| Compound | Space group | Functional | ΔEf [eV/atom] |
|---|---|---|---|
| Sr2CaIrO6 | Fm-3m | r2SCAN | -2.32 |